DFT results

## β-Si3N4(0001) with 6.0 NH2 and 6.0 NH per nm², etch step (*N)2(*NH)Si(NH2) + HF(g) → (*N)2(*NH)SiF + NH3(g) (HF replacing NH2, with a neighbouring group of the surface as the proton's relay), 1.50 nm² cell
ωB97M-V//r2SCAN+rVV10 results
remark: r2SCAN+rVV10 missed its lab check on barriers; a higher saddle may lie on the way; the saddle covers only a later part of the step
activation barrier (from the adsorbed state): 1.65 eV
transition-state energy (relative to the separated reactants): 0.97 eV

## a-SiO2 with 4.1 OH/nm², reaction O-SiH(NMe2)2* → O-SiH(NMeCH2)* + HNMe2 (hydrogen transfer between ligands; following O-H* + SiH(NMe2)3 → O-SiH(NMe2)2* + HNMe2; the grafted Si is bonded to one O of the surface), periodic surface cell, 1.45 nm²
ωB97M-V//r2SCAN+rVV10 results
remark: not checked against measurements; one patch of a glass that a learned potential made
activation barrier: 2.66 eV

## amorphous HfO2, reaction Hf-O + CH3OH → Hf-OCH3 + H-O of one molecule with one Hf-O bond, at one 2.17 Å bond picked as typical, with the attacked Hf bonded to 7 O, and the leaving O to 4 Hf at angles of 101°, 106° and 130° to the bond
r2SCAN+rVV10 results
remark: barely checked against measurements; a learned potential made the glass; other bonds change too; probably about 0.2 eV too low, to judge by coupled cluster on molecules; the search is unsure in glasses with a metal; the attacked bond doesn't fully break; a higher saddle may lie on the way
activation barrier (from the molecule's lowest state beside the bond): 1.03 eV

## otherwise H-terminated Si(001)-2×1 with −3.0% in-plane strain, reaction Cl* + H* → HCl(g) (recombinative desorption; both atoms leave one Si atom) with both atoms from the first of two neighbouring top atoms that aren't dimerised (SiH-Cl and SiH-H), periodic surface cell, 2.22 nm²
rev-vdW-DF2//r2SCAN+rVV10 results
remark: r2SCAN+rVV10 missed its lab check on barriers
activation barrier: 2.33 eV
reverse barrier (from the adsorbed products): 0.47 eV